First-principles data

We ran the study of a defect (r2SCAN, against HSE06's band edges) on B on Si's site in tetragonal SiS2 [I-42d] and found that its defect formation energy (DFE) with E$_{F}$ at the center of the band gap, under defect-favoring growth conditions is 0.48 eV.